| compound | space group | system | functional | remark | result |
|---|---|---|---|---|---|
| MnCaCs2F6 | #225 | - | DFT (r2SCAN) | - | a 8.832 Å |
| CuNiRu2 | #123 | Mn incorporated on the Cu sublattice (Mn(Cu)), 1/9 substitution | MS-B86bl | doubtful | net spin magnetization integrated over the cell 0.753 Bohr magnetons |